Calculated properties

Crystal; Symmetry; Functional; Result
Ba3MgRh2O9; P-3m1; r2SCAN meta-GGA; formation enthalpy -2.08 eV atom⁻¹
MgNi5As2; Immm; r2SCAN meta-GGA; "ratio of absorption cross-section to particle volume for a small sphere suspended in water at wavelengths of 400 to 700 nm 20 μm²/μm³; ratio of absorption cross-section to particle volume for a small sphere suspended in water at wavelengths of 700 to 1350 nm 5.0 μm²/μm³"
Ir1 Tc1; P-6m2, #187; r2SCAN meta-GGA; "average volume of technetium atoms by Bader partitioning 13.0 Å3; average volume of iridium atoms by Bader partitioning 15.2 Å3"
C2 Fe2 Li3 Na3 O14 P2; P1, #1; r2SCAN+U; "O 2p PDOS per atom integrated over occupied states 5.0; VBM-referenced center of mass of the occupied O 2p partial DOS -4.52 eV"
B1 Hf1 Ir1 Ru2; P4/mmm, #123; r2SCAN meta-GGA; product of resistivity and electron mean free path along the least favourable axis 21.9 ×10⁻¹⁶ Ω m²
Co2 Ga1 Ti2; Immm, #71; r2SCAN meta-GGA; net magnetization 0.00 μ_B/atom
Y3Fe4GaO12; I-42d; HSE06 hybrid DFT; computed lowest direct bandgap 3.66 eV
Fe2 Ga9 Sr1; P6/mmm, #191; r2SCAN meta-GGA; "average volume of strontium atoms by Bader partitioning 19.9 Å3; average volume of iron atoms by Bader partitioning 13.2 Å3; average volume of gallium atoms by Bader partitioning 17.9 Å3"